{"formula": "double perovskite La2NiTiO6", "xc": "r2SCAN+rVV10", "formation energy [eV per atom]": -3.27}
{"formula": "Cs2VCl4Br2", "sg": "I4/mmm, #139", "case": "Sr_Cs center, 1 in every 8 substituted", "xc": "GGA-PBEsol", "substitution energy [eV]": -2.13}